DFT results

We ran r2SCAN on a (001) slab of YSc (space group #51) (Y termination above Sc) and found that its work function is 3.23 eV.